Experimentally, SiO2 (amorphous) has an electron mass of 0.5 m_e (film, tunnelling effective mass, thermally grown thin oxide, Fowler-Nordheim tunnelling). Within DFT-LDA, orthorhombic tridymite (SiO2) (C222_1) (+1% uniaxial strain along [010]) is found to have a mean electron effective mass of 0.69 m_e.